Calculated properties

CaCo4P2 (space group P42/mnm), Zr substituting for Ca, 1 in 4 | HSE06 (remark: doubtful: the cell isn't fully relaxed) | N(E) within ~0.4 eV of EF 0.512 states/eV per atom
triclinic cadmium gallium phosphide Cd₄GaP₇ (space group P1), small pair separation | HISS | calculated widest DOS gap near the Fermi level EF 1.036 eV | calculated HOMO-LUMO energy gap ΔEHL 1.036 eV
hexagonal Sc-Pt-Ga compound Sc₃Pt₂Ga₃ (space group P6̄2m), (101̄0) face, 18.3 Å thin film | r2SCAN+SOC | workfunction 3.7 eV
orthorhombic BiO₆Sb₂Zr₆ (space group Fmmm) | MACE-MPA-0 (machine-learned potential) | shear sound speed (polycrystalline) 2.543 km s⁻¹ | θD from elastic constants 335.5 K
rhombohedral V-Co compound V₇Co₆ (space group R3̄m), (101̄1) face, 4.0 Å thin film | HSE06 (remark: doubtful: it includes the strain energy of another functional's geometry) | surface formation energy 3.1 J m-2
hexagonal hafnium gold gallium nitride Hf₄AuGaN₂ (space group P6̄m2), (112̄0) face, 8.0 Å thin film | HSE06 | calculated E_gap 0.0 eV
G-phase Al₁₂Mn, Sn_Al, site fraction 1/24 | PET-OMat-S (machine-learned potential) | energy of substitution 0.8 eV
monoclinic strontium zirconium oxide Sr₂Zr₃O₈ (space group C2/m), (110) face, 5.6 Å thin film | HISS | E_vac − E_CBM 1.5 eV
calcium cobalt arsenide CaCo₄As₂, slab cut parallel to the (100) plane, ~14 Å thick, indexed on the ordered crystal's axes, outermost As replaced by Bi | PBEsol | workfunction 3.9 eV
tetragonal Sc-Pt-Sn compound ScPt₁₂Sn₃ (space group P4/mmm), neutral Sc_Sn (site 1 of 2), 32-atom cell, chemical potentials of the pure elements | LDA (remark: doubtful: it includes the strain energy of another functional's geometry) | ΔEf -2.7 eV
tetragonal Ca-Au-Ga compound Ca₂AuGa (space group P4/mmm), (110) face, 10.1 Å thin film | HSE06 | N(E) within ~0.2 eV of EF 0.461 states/eV per atom
hexagonal zirconium copper arsenide Zr₆CuAs₂ (space group P6̄2m), (101̄0) face, 6.4 Å thin film | r2SCAN | surface formation energy 1.8 J m-2
Ca2Pd3AuGa4 (space group P-4m2), neutral Pd vacancy (4-fold site), 30-atom cell, from the pure elements | r2SCAN | ΔEf 1.4 eV
SrMgPt2Sn (space group I-4m2), neutral Pt vacancy, 25-atom cell, from the pure elements | HSE06 (remark: doubtful: it includes the strain energy of another functional's geometry) | ΔEf 2.2 eV
monoclinic S₄TeZr (space group P2/m), nanosheet, 1-layer | LDA | formation energy from the elements -0.8 eV/atom
orthorhombic Ir-Zn-Al-Ga compound Ir₆Zn₃Al₂Ga (space group Cmmm) | r2SCAN+SOC | calculated E_gap 0.0 eV
BaV2O6 (space group P21/c), (010) surface, 5.3 Å film | PBEsol | calculated direct gap Eg,dir 2.858 eV
ZrZn2Sb (space group I-4m2) | r2SCAN | average volume per atom 19 A^3/atom
HfSe₄Te, S_Se (next to 2 Hf and 1 Te) in a sheet, site fraction 1/24 | AM05 | E_vac − E_VBM 5.7 eV
orthorhombic BrO₄Tl (space group Pnma), (001) face, 7.6 Å thin film | MS0 | E_vac − E_CBM 3.9 eV
V2MoMn (space group Pmma) | LDA | calculated E_gap 0.0 eV
orthorhombic Ta-Nb-Mo compound TaNb₅Mo₆ (space group Immm), (001) face, 20.3 Å thin film | vdW-DF3-opt1 (remark: doubtful: it includes the strain energy of another functional's geometry) | surface formation energy 2.9 J m-2
monoclinic Y-Nb-Fe compound Y₃NbFe₈ (space group Cm), neutral Va_Y (next to 12 Fe, 3 Nb and 1 Y), 36-atom cell, chemical potentials of the pure elements | r2SCAN | ΔEf 3.2 eV
monoclinic Pd-Zn-In compound Pd₈ZnIn₂ (space group C2/m) | r2SCAN | N(E) within ~0.4 eV of EF 0.431 states/eV per atom